{"compound": "monoclinic HfO2", "space_group": "P21/c", "system": "Pd on Hf's site, charge -3, spin 1/2, about C1 symmetry, nucleus: O with 2 Hf at 1.94 to 2.05 Å and 1 Pd at 2.09 Å, 2.09 Å from the atom with the most spin", "method": "DFT-HSE06", "PAW-sphere p spin population of the atom [electrons]": 0.029}
{"compound": "wurtzite AlN", "space_group": "P6₃mc", "system": "Zn-Li pair (Zn_Al–Li_Al), charge -1, spin 1, about Cs symmetry, nucleus: N with 3 Al at 1.85 to 1.86 Å and 1 Zn at 2.04 Å, 5.19 Å from the atom with the most spin", "method": "DFT-HSE06", "PAW-sphere p spin population of the atom [electrons]": 0.060}